Computed values

According to VASP (r2SCAN), Ga-doped Si (3×10¹³ cm⁻³) under +0.3% strain (remark: the next with an even envelope) has an energy splitting to the next level of 22.0 meV.